Within HSE06-D3(BJ)//r²SCAN+rVV10 with a CCSD(T) cluster correction, the etch step (*Si)2Si(OH)2 + H2O(g) + NH3(g) → (*Si)Si(OH)3 + *SiH + NH3(g) (H2O breaking the Si-Si back bond, with NH3 as the proton's relay; once the site has reacted with 1 H2O) on Si(111) capped by a monolayer of H, one on each topmost Si (1.15 nm² cell) (remark: r2SCAN+rVV10 missed its lab check on barriers; a higher saddle may lie on the way) is found to have an activation barrier relative to the adsorbed state of 1.28 eV, a transition state energy with respect to the separated reactants of 0.39 eV and a reverse activation barrier relative to the adsorbed products of 1.69 eV. Within scalar-relativistic PBE0, an isolated pair of neutral Be and Cr atoms (lowest electronic state found, head-on collision, by centre-of-mass energy) (remark: not checked against measurements) is found to have a distance of closest approach r0 at E = 1 eV of 1.756 Å, a distance of closest approach r0 at E = 3 eV of 1.542 Å, a distance of closest approach r0 at E = 10 eV of 1.176 Å, a distance of closest approach r0 at E = 30 eV of 0.899 Å, a distance of closest approach r0 at E = 100 eV of 0.668 Å and a distance of closest approach r0 at E = 300 eV of 0.4617 Å. gaseous Mg(O2CH) (name: (formato)magnesium) was studied in r²SCAN-D4//ωB97X-D3(BJ) (remark: not checked against measurements), where its first vertical ionization energy equals 7.17 eV, its IE_ad equals 7.04 eV, its electron affinity at the fixed neutral geometry equals 0.74 eV, its adiabatic electron affinity equals 0.88 eV and its vertical photodetachment energy of the anion equals 1.06 eV. The reaction [C4H9S]* + Ru(tmm)(CO)3 → [C4H9S]Ru(tmm)(CO)2* + CO (Ru(tmm)(CO)3 = tricarbonyl(trimethylenemethane)ruthenium) at a full inhibitor layer of butanethiol (bound by BuSH + OH* → C4H9S* + H2O; 5.2 per nm²), less one molecule per cell, on a-InGaZnO4 with a surface OH coverage of 6.9 per nm² (1.16 nm² cell) was studied in HSE06-D3(BJ)//r²SCAN+rVV10 (remark: not checked against measurements; an unconfirmed saddle; one patch of a glass that a learned potential made; the slab has a lower form), where its ETS relative to the separated reactants equals 1.84 eV and its activation energy from the adsorbed state equals 2.33 eV. An O vacancy defect (VO) in polar orthorhombic HfO2 (space group Pca21) (charge +1, spin 1/2, on the O site with 3 Hf at a mean 2.10 Å, about C1 symmetry, nucleus: O with 4 Hf at 2.12 to 2.29 Å, 2.12 Å from the atom with the most spin) was studied in hybrid DFT (HSE06) (remark: the electron may be partly the host's own), where its l = 1 component of the spin population in the atom's PAW sphere equals 0.009 electrons. An In atom (with a share of the trapped electrons; neighbours O at 2.27, 2.33 and 2.35 Å; nearest metal Zn at 3.32 Å; 1.66 Å from the defect) at an O vacancy (charge 0; the missing O was bonded to 2 In and 1 Ga; nearest metals In at 1.7 Å, In at 2.3 Å, Ga at 2.4 Å, Ga at 3.1 Å and Zn at 3.5 Å) in a-InGaZnO (In:Ga:Zn = 3:1:2) was studied in DFT (r2SCAN) (remark: such values missed their lab check, which had only other elements; a learned potential made the glass; it may ionize in a larger cell), where its nuclear quadrupole interaction constant C_Q(¹¹⁵In) equals 105 MHz and its η (EFG) equals 0.66. Interstitial F (F_{i}) in Rh (space group Fm-3m) was studied in DFT (r2SCAN) (remark: not checked against measurements; may not be converged with the cell's size), where its formation energy relative to the most stable F site equals 1.37 eV. Within optB88-vdW//rev-vdW-DF2, the Mo(PF2)2(PF3)3* fragmentation step giving Mo(PF2)2(PF3)2* + PF3* on an Mo(110) slab (remark: this method puts whole depositions too far uphill; a bond is so stretched that an adsorbate may be little more than its pieces) is found to have a reaction energy at infinite separation of the adsorbed species of -0.53 eV. Within DFT (LDA), Cd-substituted polar orthorhombic ZrO2 with Cd on 6.25% of cation sites and 3.12% of the O sites vacant to compensate it (stress-free, one quasi-random Zr30Cd2O62 cell) (remark: not checked against measurements) is found to have a Hill average of the bulk modulus, KH of 212 GPa and a modulus of rigidity (Hill average) of 94 GPa. Within DD-r²SCAN, P on the O site (PO) in corundum (Al2O3) (net spin 0 μB at charge +3 and 1 μB at charge +2, in a metastable form at charge +2) (remark: it has rearranged away from the named sites; one charge is never the lowest (negative U); one vibration describes it poorly; from an extrapolated curve; such barriers missed their lab check, and real ones can be far lower) is found to have a classical activation energy for electron capture at charge +3, from the CC diagram of 2.16 eV. Within DFT (r2SCAN), the asymmetric 35.4° grain boundary (1 -4 1)/(-11 -4 5) (Σ27) in L12 Al3Sc (remark: not checked against measurements) is found to have a grain boundary energy of 1.17 J m⁻². Interstitial Be (Be_{i}) in Ge-I (in the lowest form on its migration path) was studied in DFT-PBEsol (remark: the same calculation in r2SCAN missed its lab check), where its lowest eigenvalue of the elastic dipole tensor in charge state +2, with the Fermi level at the VBM (positive for lattice expansion) equals 4.4 eV, its median eigenvalue of Pij for q = +2 and EF = Ev (positive = lattice expansion) equals 4.4 eV and its largest eigenvalue of the defect force-dipole tensor at charge +2, with the Fermi level at the valence band edge (positive when the defect expands the lattice) equals 7.4 eV. Within ωB97X-D3(BJ) (ωB97X-V for some structures), the gas-phase reaction Ru(C6H6) + Si(OH)4 → RuH(OSi(OH)3)(C6H6) (second reactant: a molecular model of a silanol, in a model with no Si-H; surface modeled: silica) (remark: another of the model's groups binds in the highest saddle, which may lie too low) is found to have a ΔS‡ (298 K, 1 bar, singlet path, vs. separated reactants) of -182.6 J/(mol K) and a ZPE(TS) − ΣZPE(isolated reactants) for the singlet path of -3.3 kJ/mol. an isolated Li⁰–In⁰ atom pair (lowest electronic state found, classical scattering by the repulsive part of the potential, In striking Li at rest, by laboratory energy) was studied in scalar-relativistic r²SCAN (remark: not checked against measurements), where its nuclear stopping cross section at 1754 eV equals 408 eV Å², its nuclear stopping cross section at 5263 eV equals 635 eV Å², its nuclear stopping cross section at 17544 eV equals 890 eV Å² and its nuclear stopping cross section at 52633 eV equals 1070 eV Å². Within transition-state theory on r²SCAN+rVV10, the reaction C4H11OSi* → CH3* + C3H8OSi* at a full inhibitor layer of methoxytrimethylsilane (bound by SiMe3(OMe) → SiC4H11O* + ½ H2; 2.7 per nm²) on clean W(110) (1.48 nm² cell) (remark: this method missed its lab check on layers' densities and losses; other bonds change too; some of the layer's molecules broke further as it was packed) is found to have a kB T² d ln k_fwd/dT at 250 °C of 1.04 eV, a base-10 logarithm of the forward frequency factor in s⁻¹ at 250 °C of 13.1, a log10 of the forward reaction rate constant in s⁻¹, T = 250 °C of 3.0 and a log10(forward TOF / s⁻¹) at 250 °C, without the back reaction of 3.0. trifluoroacetylacetone (enol) adsorbed on amorphous SiO2 with 4.1 OH per nm² (coverage 0.69 per nm², intact) was studied in r²SCAN+rVV10 (remark: one small patch, and a learned potential made the glass; the surface is metastable, as it has a lower form), where its substrate deformation energy E_def,sub equals 0.14 eV, its deformation energy of the adsorbate equals 0.04 eV, its interaction energy of the deformed adsorbate and surface equals -1.22 eV and its nonlocal dispersion contribution to the adsorption energy equals -0.49 eV. Within optB88-vdW//rev-vdW-DF2, the reaction CH3CH2C(C)O* + O* → CH3CHC(C)O* + OH* on Ru(10-15) (remark: the same calculation in rev-vdW-DF2 missed its lab check) is found to have an energy barrier measured from the isolated adsorbed reactants of 1.34 eV. Within r²SCAN+rVV10//rev-vdW-DF2, the oxygen adatom on the (111) face of iridium with a pre-existing adlayer of 1.9 2,4-pentanedionate ligands per nm² (1.61 nm² cell, acac: acetylacetonate) (remark: the same calculation in rev-vdW-DF2 missed its lab check on clean surfaces; the clean surface's cell may differ in width) is found to have an adsorption energy penalty vs. the clean surface (positive = weaker binding) of 0.02 eV. the gas-phase reaction Ge(OEt)4 + H2O → Ge(OH)(OEt)3 + EtOH was studied in transition-state theory on ωB97M-V//PBE0-D3(BJ) (remark: not checked against measurements; the barrier from the reactants' complex may be much higher), where its log10 of the rate per molecule in s⁻¹ at a co-reactant partial pressure of 100 Pa and 200 °C equals -4.2, its log10 of the rate per molecule in s⁻¹ at a co-reactant partial pressure of 100 Pa and 300 °C equals -3.2 and its log10 of the rate per molecule in s⁻¹ at a co-reactant partial pressure of 100 Pa and 400 °C equals -2.4. the gas-phase dissociation nBuNH2⁺ → CH3CH2CH2CH2NH⁺ (rearranged) + H (parent molecule: butylamine) was studied in ωB97M-V//ωB97X-D3(BJ) (remark: not checked against measurements), where its dissociation energy D_0 equals 0.75 eV. The reaction O-H* + Ru(EtCp)(dmpd) → O-Ru(EtCp)* + Hdmpd (Ru(EtCp)(dmpd) = (2,4-dimethylpentadienyl)(ethylcyclopentadienyl)ruthenium) on β-Si3N4(0001) with surface group densities of 6.0 nm⁻² (OH) and 6.0 nm⁻² (NH) (1.50 nm² cell) was studied in optB88-vdW//r²SCAN+rVV10 (remark: not checked against measurements; the slab has a lower form), where its reaction energy from the separated reactants to the adsorbed products equals -0.63 eV, its reaction energy to the fully separated products, referenced to the separated reactants equals 0.96 eV and its desorption energy of the gaseous by-product equals 1.59 eV. Within transition-state theory on PBEsol with r²SCAN+rVV10's prefactor, an isolated Ru adatom on Cu(111) with 25% Ir in the top layer (remark: not checked against measurements; the added element's arrangement is assumed; the prefactor is assumed, and may be tenfold off) is found to have an exchange rate per path with a surface atom at 25 °C of 7.7e-05 s⁻¹, an exchange rate per path with a surface atom at 100 °C of 0.15 s⁻¹, an exchange rate per path with a surface atom at 250 °C of 870 s⁻¹ and an exchange rate per path with a surface atom at 400 °C of 100000 s⁻¹. The reaction O-H* + HfCpCl3 → O-HfCl3* + CpH (HfCpCl3 = trichloro(cyclopentadienyl)hafnium) on Cu2O(100) with 5.6 bridging OH per nm² (a model of copper's native oxide) (1.43 nm² cell, gas at 10 Pa) was studied in transition-state theory on rev-vdW-DF2//r²SCAN+rVV10 (remark: this method missed its lab check on sticking probabilities; includes a rearrangement of the surface; with estimated vibrations), where its base-10 logarithm of the unimolecular rate constant from the adsorbed state in s⁻¹ at 250 °C equals 4.8. Within DFT (r2SCAN), an O atom (bonded to 1 Ga and 2 Zn; 3.18 Å from the defect) at interstitial H (charge -1; as H on metal; nearest metals Zn at 1.6 Å, Zn at 1.6 Å, Zn at 2.6 Å, Zn at 2.8 Å and Zn at 3.5 Å) in a-GaZnO (Ga:Zn = 1:2) (remark: not checked against measurements; a learned potential made the glass; usually not the lowest form at this charge; includes a lasting rearrangement of the glass; without the cell's charged background, about 0.2 eV higher per unit of positive charge; with the core hole its sign may differ) is found to have an initial-state ΔBE(O 1s) vs. the O mean in the defect-free film of -0.58 eV and an O 1s binding energy shift in the initial-state approximation, relative to the same atom without the defect of -0.41 eV. TaCl5 adsorbed on TiN(111), with a full layer of NH in the places of the next N (coverage 1.08 per nm², intact) was studied in r²SCAN+rVV10 (remark: an idealized termination), where its substrate deformation energy E_def,sub equals 0.04 eV, its deformation energy of the adsorbate equals 0.15 eV, its interaction energy of the deformed adsorbate and surface equals -1.23 eV, its nonlocal dispersion contribution to the adsorption energy equals -0.47 eV, its ΔZPVE upon adsorption equals 0.00 eV and its highest harmonic ν̃ of the adsorbate equals 424 cm-1. the aqueous oxidation of the Ge-H bond of GeH(GeH3)2-H (a cluster model of germanium) by Cl2 (3 further explicit waters, etchant at 1 mol/L) was studied in ωB97M-V/SMD//B3LYP-D4 (remark: this method missed its lab check), where its G(reactant complex) − G(separated reactants) at 25 °C equals 35.4 kJ/mol and its ΔGPC relative to isolated reactants (T = 25 °C) equals -277.0 kJ/mol. The reaction Ge-O + H2 → Ge-H + H-O of one molecule with one Ge-O bond in glassy GeO2 (at one 1.77 Å bond picked for a low transition state and for a low product, with the attacked Ge bonded to 4 O, and the leaving O to 2 Ge at an angle of 114° to the bond) was studied in PBE0-D3(BJ) on r²SCAN+rVV10 geometries (remark: a learned potential made the glass), where its calculated zone-centre energy gap of the cell prior to the molecule's arrival equals 5.71 eV and its calculated Γ-point band gap of the supercell in the pre-reaction complex equals 5.74 eV. A Zn atom (neighbours O at 1.86, 1.98, 2.03 and 2.08 Å; nearest metal Ga at 2.67 Å; 4.87 Å from the defect) at an O vacancy holding one H (charge 0; as H on metal; the missing O was bonded to 3 Ga; nearest metals Ga at 1.6 Å, Ga at 1.8 Å, Ga at 2.0 Å, Ga at 3.5 Å and Ga at 3.5 Å) in a-GaZnO (Ga:Zn = 5:1) was studied in DFT (r2SCAN) (remark: a learned potential made the glass; the structure isn't a minimum in HSE06; this form is never the stable one in HSE06), where its atomic s spin population ρs in the PAW sphere equals 0.003 electrons, its p contribution to the atom's net spin in its projector augmented-wave (PAW) sphere equals 0.003 electrons and its net spin of d character in the atom's projector augmented-wave sphere equals 0.002 electrons. a C dangling bond (backed by three C, a C on a Si site of the top layer) near the interface of SiO2 on the polar faces of 4H-SiC (model 4) (0.9 Å into the 4H-SiC from interface 1, the Si face, (0001), of 4H-SiC against SiO2, total charge 0, reaction: C• + H2O → C-OH + H) was studied in r²SCAN+rVV10 + transition-state theory with a kT/h prefactor (remark: one path at one site in one model; not checked against measurements), where its log10(kf/s⁻¹) with zero-point energy correction at 125 °C equals -12.1, its log10(kf/s⁻¹) with zero-point energy correction at 400 °C equals -1.6, its log10 kr (s⁻¹, ZPE-corrected, T = 125 °C) equals 3.8 and its log10 kr (s⁻¹, ZPE-corrected, T = 400 °C) equals 7.8. An O atom (bonded to 1 In and 2 Ga; 2.87 Å from the defect) at an O vacancy (charge +2; the missing O was bonded to 2 In and 1 Ga; nearest metals Ga at 2.0 Å, Ga at 2.4 Å, In at 2.4 Å, In at 3.0 Å and Ga at 3.0 Å) in amorphous In-Ga-Zn oxide (In:Ga:Zn = 1:3:2) was studied in DFT (r2SCAN) (remark: not checked against measurements; a learned potential made the glass; includes a lasting rearrangement of the glass; without the cell's charged background, about 0.2 eV higher per unit of positive charge; with the core hole its sign may differ), where its initial-state ΔBE(O 1s) vs. the O mean in the defect-free film equals -0.21 eV and its O 1s binding energy shift in the initial-state approximation, relative to the same atom without the defect equals -0.34 eV. Within DLPNO-CCSD(T)/CBS//B3LYP-D4 plus ωB97M-V/SMD solvation, HCl + Si(OH)3(OGe(OH)3) → Si(OH)4 + GeCl(OH)3 (in water) (undissociated molecules at 1 mol/L in pure water, no explicit solvent) (remark: checked against only a few measurements) is found to have a ΔrG(25 °C) of -29.3 kJ/mol. an isolated Cu⁰–Br⁰ atom pair (lowest electronic state found, spin-unrestricted) was studied in scalar-relativistic r²SCAN, where its number of excess majority-spin electrons at a distance of 1.2 Å equals 0.00, its number of excess majority-spin electrons at a distance of 1.3 Å equals 0.00, its number of excess majority-spin electrons at a distance of 1.4 Å equals 0.00, its number of excess majority-spin electrons at a distance of 1.5 Å equals 0.00, its number of excess majority-spin electrons at a distance of 1.6 Å equals 0.00 and its number of excess majority-spin electrons at a distance of 1.8 Å equals 0.00.